an isolated GaN(0001) slab of 7 cation planes built from the P6_3mc wurtzite phase (2×2 cell, 3 pairs of OH⁻ (+ face) and H⁺ (− face), 1 Ga → Al per 35 Å² cell, dopants in the outermost cation plane at the − face) was studied in r²SCAN on r²SCAN+rVV10 geometries (remark: the same calculation in r2SCAN+rVV10 missed its lab check), where its segregation energy from the film's middle (negative if favorable) equals -0.009 eV per Al.
a β-Ga2O3(100) slab in vacuum (6 cation layers, bulk space group C2/m) (Al-doped, 1 Al for Ga per 35 Å² cell, dopants in the second cation plane, bare, 2 × 1 lateral supercell, indexing cell 12.2 × 3.0 × 5.8 Å) was studied in r²SCAN on r²SCAN+rVV10 geometries (remark: the same calculation in r2SCAN+rVV10 missed its lab check), where its segregation energy from the film's middle (negative if favorable) equals 0.000 eV per Al.
Within r²SCAN on r²SCAN+rVV10 geometries, a free-standing (001) film of 6 cation layers cut from monoclinic (P21/c) HfO2 (2×1 cell, bare, doped with 2 Al for Hf and 1 O vacancy per 53 Å² cell, dopants in the second cation layer) (remark: the same calculation in r2SCAN+rVV10 missed its lab check) is found to have a segregation energy from the film's middle (negative if favorable) of -0.554 eV per Al.